Simulation summary

When Ba3LaO9Y3 (space group R3) is calculated with GGA-PBEsol, the bulk modulus is 109 GPa. We ran AM05 on AlCaLu2O (space group P4/mmm) and found that its formation energy is -1.30 eV/atom.